DFT results

A Ga atom (neighbours O at 1.79, 1.84 and 1.85 Å; nearest metal Zn at 2.97 Å; 2.17 Å from the defect) at an O vacancy holding one H (charge 0; as H on metal; the missing O was bonded to 2 Ga and 2 Zn; nearest metals Zn at 1.7 Å, Zn at 2.0 Å, Ga at 2.2 Å, Ga at 2.4 Å and Zn at 3.4 Å) in non-crystalline InGaZnO4 was studied in LAK on r2SCAN geometries (remark: not checked against measurements; a learned potential made the glass; the isotropic part lacks core polarization; this form is never the stable one in HSE06), where its isotropic ⁶⁹Ga hyperfine coupling equals 647 MHz, its principal ⁶⁹Ga hyperfine value (smallest in size) equals 587 MHz, its principal ⁶⁹Ga hyperfine value (middle in size) equals 594 MHz and its principal ⁶⁹Ga hyperfine value (largest in size) equals 759 MHz.

a rutile TiO2 supercell (16 formula units) with 1 Sc substituting for Ti and 1 Cl for O (most stable configuration found, cell and ions fully relaxed, Cm symmetry, ideal rutile axes (a ≤ b)) was studied in DFT-LDA (remark: not checked against measurements; the rutile cell can't hold a distortion that may lower it; the cell is polar, so this may be a frozen ferroelectric's response; undoped rutile TiO2 comes out much too soft; includes local shifts around the defects), where its ionic polarization from formal charges equals 17.0 μC/cm².

the gas-phase protolysis Al(CH3CH(CH3)O)(CH3)2 + CH3CH2OH → Al(CH3CH2O)(CH3)2 + CH3CH(CH3)OH was studied in transition-state theory with Eckart tunneling on PBE0-D3(BJ)//ωB97X-D3(BJ) (remark: the same calculation in ωB97M-V missed its lab check on rates; overstated, as the saddle lies below the reactants), where its log10 of the rate constant in cm³ molecule⁻¹ s⁻¹ (100 °C, high-pressure limit) equals -9.7, its log10 of the rate constant in cm³ molecule⁻¹ s⁻¹ (200 °C, high-pressure limit) equals -9.6, its log10 of the rate constant in cm³ molecule⁻¹ s⁻¹ (300 °C, high-pressure limit) equals -10.0 and its log10 of the rate constant in cm³ molecule⁻¹ s⁻¹ (400 °C, high-pressure limit) equals -10.7.

Within DFT (PBEsol), FE-phase ZrO2 (Pca21) with [Al] = 6.25% of cation sites, compensating [V_O] = 1.56% of O sites and the dopants filling consecutive cation c-planes one by one (stress-free Zr30Al2O63 supercell, uniform polarization switching with interchange of the polar and nonpolar layers) (remark: the same calculation in r2SCAN+rVV10 missed its lab check; real films switch at far lower fields) is found to have an intrinsic coercive field from the path's steepest slope (forward) of 7.7 MV/cm and an intrinsic coercive field from the path's steepest slope (backward) of 3.6 MV/cm.

Within rev-vdW-DF2, SiHCl3 on Co/Si-terminated CoSi(100) in the presence of preadsorbed PF3 (4.3 × 10¹⁴ cm⁻²) (simulation cell of 1.17 nm² in the surface plane) (remark: an adsorbed state may be short-lived) is found to have a shortest bond from adsorbate Cl to surface Co of 2.44 Å, a longest Cl-Si bond length within the adsorbate of 2.10 Å and a Si-H bond length within the adsorbate of 1.47 Å.

Within r2SCAN on HSE06 geometries, an O-for-C substitution neighboring a Ti-for-Si substitution in 4H-carborundum (4H polytype, charge +1, spin 1/2, on the hexagonal site of C and the quasi-cubic site of Si, about Cs symmetry, nucleus: Si with 4 C at 1.85 to 1.91 Å, 3.23 Å from the atom with the most spin, mean of 2 alike) (remark: the isotropic part lacks core polarization) is found to have an isotropic ²⁹Si hyperfine coupling a of -14.8 MHz and an axial ²⁹Si hyperfine coupling b (A∥ = a + 2b) of -0.80 MHz.

Within r2SCAN + T-matrix and Boltzmann transport, an As-for-O substitution in m-hafnium(IV) oxide (mean over crystal directions, 1×10²⁰ cm⁻³ defects of net charge +5, arsenic displaced on relaxation to a quasi-interstitial position by the empty threefold oxygen site, scattering by free electrons and holes omitted) (remark: this method missed its lab check on dopants that give free carriers; the defect's scattering is probably a little low; the host's anharmonic force constants fit less well than usual) is found to have a lattice thermal conductivity at 300 K (with only the defect's force-constant change) of 8.52 W/(m K).

Within r2SCAN+rVV10, a shorted capacitor of tetragonal (P4mm) BaTiO3 (001) between O-ended RuO2(110) electrodes (11 cation planes thick, ending in BaO, rutile RuO2 strained to fit the film, single domain, polarity named as it started, planes counted from the interface that the polarization points away from) (remark: not checked against measurements; the film didn't stay uniform, so its phase and any polarization are only the starting ones; an interface reacted) is found to have an out-of-plane polar cation-anion offset in cation plane 1 of 0.50 Å, an out-of-plane polar cation-anion offset in cation plane 2 of 0.18 Å, an out-of-plane polar cation-anion offset in cation plane 3 of 0.05 Å, an out-of-plane polar cation-anion offset in cation plane 4 of 0.10 Å, an out-of-plane polar cation-anion offset in cation plane 5 of 0.08 Å and an out-of-plane polar cation-anion offset in cation plane 6 of 0.09 Å.

the ligand-exchange pathway from BH2CH3 + SiH4 to BH3 + SiH3CH3 in the gas phase was studied in ωB97M-V//ωB97X-D3(BJ), where its Eckart tunneling factor at the highest transition state (100 °C) equals 1, its Eckart tunneling factor at the highest transition state (200 °C) equals 1, its Eckart tunneling factor at the highest transition state (300 °C) equals 1 and its Eckart tunneling factor at the highest transition state (400 °C) equals 1.

HfAu3 (Pmmn, orthorhombic) (in the setting with a < b) was studied in hybrid DFT (HSE06) (remark: not checked against measurements), where its ballistic conductance per area (across the (001) plane) equals 0.346 ×10¹⁵ S/m², its ballistic conductance per area (across the (100) plane) equals 0.475 ×10¹⁵ S/m², its ballistic conductance per area (across the (010) plane) equals 0.680 ×10¹⁵ S/m², its ballistic conductance per area (across the (110) plane) equals 0.536 ×10¹⁵ S/m², its ballistic conductance per area (across the (101) plane) equals 0.445 ×10¹⁵ S/m² and its ballistic conductance per area (across the (011) plane) equals 0.530 ×10¹⁵ S/m².

NH2NH adsorbed on the Ru(10-15) surface with 1.8 preadsorbed acetylacetonate ligands per nm² (1.69 nm² cell, acac: acetylacetonate) was studied in rev-vdW-DF2 (remark: this method missed its lab check on clean surfaces), where its formation energy (against NH3(g) and H2(g)) equals -0.19 eV.

interstitial H near SiO2 on Si-strained Si0.75Ge0.25(110) (on the a-SiO2 side, 1.3 Å from interface 1, bonds: 1 O at charge +1, 1 Si at charge -1) was studied in hybrid DFT (HSE06) (remark: one site in one model; a metastable level; its rebonding leaves an atom further out short of a bond; this method missed its lab check; includes rebonding), where its mass-weighted displacement ΔQ between the charge states (+1/0) equals 7.4 amu^½ Å.